First-principles data

Within HISS, Ge(C) (next to 4 Si) in Ti₂Si₃C₅ [No. 44] (1-in-25 replacement) is found to have a calculated widest gap near the Fermi level of 1.055 eV and a calculated gap between filled and empty levels of 1.055 eV.
Rb₄TlF₅ [No. 79] was studied in rMS-RPBEl, where its calculated widest gap near the Fermi level equals 5.032 eV and its calculated gap between filled and empty levels equals 5.032 eV.
Hf3Ti3CuTe2 [P-62m] was studied in vdW-DF2, where its density of states within about 0.4 eV of the Fermi level equals 0.773 states/eV per atom.
Within r2SCAN+SOC, the TaRh₂ (101) surface [No. 141] (7.6 Å thick layer) is found to have a surface energy of 2.90 J/m².
A neutral S vacancy in Zn3STe2 [P63mc] (36-atom cell, from the pure elements) was studied in PET-OMat-S (machine-learned potential), where its formation energy equals 2.78 eV.
Within PBEsol, Ir8In [I4/mmm] is found to have a lowest optical phonon at the zone centre (negative if imaginary) of 105.4 cm⁻¹.
the La₄Y₄Sc (001) surface [No. 139] (7.6 Å thick layer) was studied in PBEsol, where its density of states within about 0.2 eV of the Fermi level equals 1.927 states/eV per atom.
Within HISS, the ordered Ga₀.₆Al₀.₄P₀.₈Sb₀.₂ (112̄0) surface [No. 160] (3.9 Å thick layer) is found to have a calculated band gap of 2.76 eV.
Sb(Cu)⁰ in Gd₃Cu₃Sb₄ [No. 220] (40 atoms/cell) was studied in HSE06 (remark: doubtful), where its calculated widest gap near the Fermi level equals 0.520 eV.
Sb(Cd) in LiCdBO₃ [No. 174] (1-in-6 replacement) was studied in PBEsol, where its calculated widest gap near the Fermi level equals 2.252 eV and its calculated gap between filled and empty levels equals 0.000 eV.
Fe4Pt3Pd2 [C2/m] was studied in PBEsol (remark: without LO-TO splitting), where its highest zone-center phonon frequency equals 246 cm⁻¹.
Within LDA, Ca₂Zn₃ [No. 71] is found to have a density of states within about 0.4 eV of the Fermi level of 0.579 states/eV per atom.
Ga(B) in NbPtB [No. 63] (1-in-10 replacement) was studied in PBEsol, where its density of states within about 0.4 eV of the Fermi level equals 0.420 states/eV per atom.
W(Ta) (14-fold site) in Ta₆MnAl₆ [No. 166] (1-in-24 replacement) was studied in PBEsol (remark: not the ground state), where its density of states within about 0.4 eV of the Fermi level equals 0.670 states/eV per atom, its spin polarisation near the Fermi level equals -6.65 %, its net spin moment of the cell equals 7.7 μB and its largest spin moment on one atom equals 1.768 μB.
Within r2SCAN, ordered Zr₀.₅Ti₀.₅Se₂ [No. 10] is found to have a density of states within about 0.4 eV of the Fermi level of 0.176 states/eV per atom.
Within MACE-MPA-0+D3(BJ) (machine-learned potential), ordered Sr₀.₂₅Ca₀.₇₅ZrO₃ [No. 111] is found to have a highest zone-centre vibration of the computed cell of 817.6 cm⁻¹.
Within PBEsol, the (11-20) surface of NaCrSe2 [R3m] (9.3 Å film) is found to have a surface energy of 0.74 J/m².
The (110) surface of YSc8 [I4/mmm] (20.7 Å film) was studied in WC, where its work function equals 2.24 eV.
Si(Ge) in L12 Ni₃Ge [No. 221] (1-in-8 replacement) was studied in r2SCAN, where its density of states within about 0.4 eV of the Fermi level equals 0.638 states/eV per atom.
Within r2SCAN, O(N) (next to 4 In) in In₄GaAlN₆ [No. 146] (1-in-12 replacement) is found to have a substitution energy of -2.11 eV.
Within HSE06, Ge substituting for Si in CeSi2 [I41/amd] (1 in 20) (remark: doubtful: it includes the strain energy of another functional's geometry) is found to have a substitution energy of 0.21 eV.
Within r2SCAN, Bi substituting for Sn (5-fold site) in SrRh2Sn2 [Cmme] (1 in 12) is found to have a substitution energy of 0.61 eV.
Within PBEsol, Pd(Cu) in Ti₃Co₂Cu₃ [No. 189] (1-in-9 replacement) is found to have a substitution energy of -0.93 eV.
The (010) surface of Sn4SeTe3 [P2/c] (8.8 Å film) was studied in r2SCAN (remark: doubtful: it includes the strain energy of another functional's geometry), where its surface energy equals 0.21 J/m².